Simulation summary

parallel-oriented WS$_2$ bilayer during a lateral shift of its top layer from AbA BcB to AbA CaC stacking, -2% in-plane biaxial strain, sites labeled bottom to top, uppercase for anions and lowercase for cations by r2SCAN+rVV10 (remark: this method missed its lab check) → width of a shear domain wall (Frenkel-Kontorova model) 4.89 nm
Ga$_2$O$_3$ in the amorphous state, O atom (bonded to 3 Ga; 2.56 Å from the defect) at an O vacancy holding two H (charge +2; as one H on metal and a hydroxyl; the missing O was bonded to 3 Ga; nearest metals Ga at 1.8 Å, Ga at 1.9 Å, Ga at 2.4 Å, Ga at 3.1 Å and Ga at 3.5 Å) by DFT-r2SCAN (remark: not checked against measurements; a learned potential made the glass; without the cell's charged background, about 0.2 eV higher per unit of positive charge; with the core hole its sign may differ) → initial-state O 1s binding-energy shift (relative to its element's mean in the defect-free film) 0.34 eV, initial-state O 1s binding-energy shift (relative to the same atom without the defect) 0.63 eV
gas-phase reaction CH3CHO → CH3 + HCO by ωB97M(2)//PBE0-D3(BJ) → reaction enthalpy at 298 K 356.5 kJ/mol
the reaction TiH(CH3)Cl2* → Ti(CH3)Cl2* + H* on Al-terminated Al3Ti(110) by harmonic transition-state theory on r2SCAN+rVV10//rev-vdW-DF2 (remark: the same calculation in rev-vdW-DF2 missed its lab check on barriers) → log10 of the forward rate constant in s⁻¹ (200 °C) 5.2, log10 of the forward rate constant in s⁻¹ (300 °C) 6.7, log10 of the forward rate constant in s⁻¹ (400 °C) 7.8